DFT results

Within r²SCAN+U, cobalt platinum fluoride (CoPtF6) (space group P-31c, trigonal) is found to have an average self-force constant of Co of 188 N/m, an average self-force constant of Pt of 816 N/m and an average self-force constant of F of 162 N/m.
Within r2SCAN, AgMnCr4S8 (space group F-43m) is found to have an average self-force constant of Ag of 85 N/m, an average self-force constant of Mn of 118 N/m, an average self-force constant of Cr of 162 N/m and an average self-force constant of S of 139 N/m.
CaCuO6Se2 (space group C2/c, monoclinic) was studied in r2SCAN, where its average self-force constant of Ca equals 91 N/m, its average self-force constant of Cu equals 229 N/m, its average self-force constant of Se equals 562 N/m and its average self-force constant of O equals 231 N/m.
AlBS3 (space group Cmc2_1, orthorhombic) was studied in r²SCAN+rVV10, where its average self-force constant of Al equals 180 N/m, its average self-force constant of B equals 216 N/m and its average self-force constant of S equals 193 N/m.
LiPSe4Zn (space group I-4, tetragonal) was studied in r²SCAN+rVV10, where its average self-force constant of Li equals 45 N/m, its average self-force constant of Zn equals 102 N/m, its average self-force constant of P equals 287 N/m and its average self-force constant of Se equals 133 N/m.
Within r2SCAN, As2Ni4Sb2Zr3 (space group I-42m, tetragonal) is found to have an average self-force constant of Zr of 204 N/m, an average self-force constant of Ni of 135 N/m, an average self-force constant of Sb of 193 N/m and an average self-force constant of As of 128 N/m.
strontium palladium fluoride (SrPdF4) (space group I4/mcm, tetragonal) was studied in r2SCAN, where its average self-force constant of Sr equals 124 N/m, its average self-force constant of Pd equals 368 N/m and its average self-force constant of F equals 113 N/m.
Al2S14SiY6 (space group P3, trigonal) was studied in r2SCAN, where its average self-force constant of Y equals 120 N/m, its average self-force constant of Al equals 174 N/m, its average self-force constant of Si equals 313 N/m and its average self-force constant of S equals 134 N/m.